Simulation summary

- c-boron nitride, titanium at the boron position, S = 1 center with charge -1, pseudo-Td symmetry: r²SCAN on HSE06 geometries net unpaired spin on all boron atoms combined 0.31 electrons, net unpaired spin on all nitrogen atoms combined 0.27 electrons, net unpaired spin on all titanium atoms combined 1.43 electrons